DFT results

crystal & case & functional & remark & result \\
\hline
amorphous InGaZnO4 (a-InGaZnO4) & O atom (bonded to 1 In and 3 Ga; 3.15 Å from the defect) at an O vacancy (charge 0; the missing O was bonded to 2 Ga and 1 Zn; nearest metals Ga at 1.6 Å, Zn at 1.6 Å, Ga at 1.7 Å, Zn at 3.1 Å and In at 3.3 Å) & r2SCAN & such values missed their lab check; a learned potential made the glass & oxygen-17 quadrupolar coupling C_Q 2.96 MHz; η_Q 0.65 \\
amorphous 5:1:3 indium-gallium-zinc oxide & O atom (bonded to 2 In and 1 Ga; 2.86 Å from the defect) at interstitial H (charge -1; as H on metal; nearest metals In at 2.0 Å, In at 2.1 Å, In at 2.3 Å, Zn at 2.8 Å and Ga at 3.4 Å) & LAK on r2SCAN geometries & such values missed their lab check; a learned potential made the glass; usually not the lowest form at this charge & oxygen-17 quadrupolar coupling C_Q 4.94 MHz \\
amorphous indium-gallium oxide (2:1 In:Ga) & O atom (bonded to 2 In and 1 Ga; 3.17 Å from the defect) at an O vacancy holding one H (charge +1; as H on metal; the missing O was bonded to 2 In and 1 Ga; nearest metals Ga at 1.9 Å, In at 2.0 Å, In at 2.1 Å, Ga at 3.4 Å and In at 3.6 Å) & HSE06 on r2SCAN geometries & such values missed their lab check; a learned potential made the glass & oxygen-17 quadrupolar coupling C_Q 4.20 MHz \\
amorphous 4:2:3 indium-gallium-zinc oxide & O atom (bonded to 2 In, 1 Ga and 1 Zn; 2.88 Å from the defect) at an O vacancy holding one H (charge +1; as H on metal; the missing O was bonded to 1 In, 1 Ga and 1 Zn; nearest metals Ga at 1.8 Å, In at 2.1 Å, Zn at 2.4 Å, In at 3.2 Å and Zn at 3.3 Å) & HSE06 on r2SCAN geometries & such values missed their lab check; a learned potential made the glass & oxygen-17 quadrupolar coupling C_Q 2.64 MHz \\
amorphous 10:1:1 indium-gallium-zinc oxide & O atom (bonded to 3 In and 1 Zn; 2.84 Å from the defect) at an O vacancy (charge +2; the missing O was bonded to 3 In and 1 Zn; nearest metals Zn at 2.1 Å, In at 2.2 Å, In at 2.3 Å, In at 2.3 Å and Ga at 3.4 Å) & LAK on r2SCAN geometries & such values missed their lab check; a learned potential made the glass & oxygen-17 quadrupolar coupling C_Q 1.36 MHz \\
amorphous indium-gallium oxide (1:2 In:Ga) & O atom (bonded to 1 In and 2 Ga; to 2 In and 2 Ga without the defect; 2.65 Å from the defect) at an O vacancy holding one H (charge -1; as H on metal; the missing O was bonded to 4 Ga; nearest metals Ga at 1.7 Å, Ga at 2.0 Å, Ga at 2.2 Å, Ga at 2.2 Å and Ga at 3.3 Å) & r2SCAN & such values missed their lab check; a learned potential made the glass; it may ionize in a larger cell; metals trap two of the electrons, and in HSE06 such forms are almost never as stable as charge +1 & oxygen-17 quadrupolar coupling C_Q 5.44 MHz; η_Q 0.48 \\
amorphous In-Ga-Zn oxide (In:Ga:Zn = 2:1:1) & O atom (bonded to 2 In and 1 Zn; to 2 In and 2 Zn without the defect; 3.30 Å from the defect) at an O vacancy holding one H (charge -1; as H on metal; the missing O was bonded to 4 In; nearest metals In at 1.9 Å, In at 2.4 Å, In at 2.7 Å, In at 2.9 Å and In at 3.5 Å) & LAK on r2SCAN geometries & such values missed their lab check; a learned potential made the glass; it may ionize in a larger cell; metals trap two of the electrons, and in HSE06 such forms are almost never as stable as charge +1 & oxygen-17 quadrupolar coupling C_Q 4.10 MHz \\
amorphous In-Zn oxide (In:Zn = 1:3) & O atom (neighbours Zn at 1.97 Å (which has 4 O), Zn at 2.01 Å (4 O), Zn at 2.01 Å (4 O), Zn at 2.07 Å (4 O); 2.76 Å from the defect) at interstitial H (charge -1; as H on metal; nearest metals Zn at 1.6 Å, Zn at 1.9 Å, In at 2.7 Å, Zn at 2.9 Å and Zn at 2.9 Å) & LAK on r2SCAN geometries & such values missed their lab check; a learned potential made the glass; usually not the lowest form at this charge; includes a lasting rearrangement of the glass & oxygen-17 quadrupolar coupling C_Q 4.36 MHz; η_Q 0.09 \\
amorphous indium-gallium oxide (3:1 In:Ga) & O atom (bonded to 2 In and 1 Ga; 2.96 Å from the defect) at an O vacancy holding one H (charge +1; as H on metal; the missing O was bonded to 2 In and 1 Ga; nearest metals Ga at 1.8 Å, In at 2.6 Å, In at 2.6 Å, Ga at 2.9 Å and In at 3.6 Å) & HSE06 on r2SCAN geometries & such values missed their lab check; a learned potential made the glass & oxygen-17 quadrupolar coupling C_Q 3.93 MHz \\
amorphous In2O3 (a-In2O3) & O atom (bonded to 4 In; 2.66 Å from the defect) at an O vacancy holding two H (charge 0; as two H on metals; the missing O was bonded to 4 In; nearest metals In at 2.1 Å, In at 2.4 Å, In at 2.7 Å, In at 2.8 Å and In at 3.5 Å) & r2SCAN & such values missed their lab check; a learned potential made the glass; includes a lasting rearrangement of the glass & oxygen-17 quadrupolar coupling C_Q 2.08 MHz; η_Q 0.43 \\
amorphous Ga2O3 (a-Ga2O3) & O atom (bonded to 3 Ga at 1.83 to 1.99 Å) (the lower in coupling of 2 such), non-defective cell, melt-quench realization 4 & r2SCAN & such values missed their lab check; a learned potential made the glass & oxygen-17 quadrupolar coupling C_Q 4.88 MHz; η_Q 0.38 \\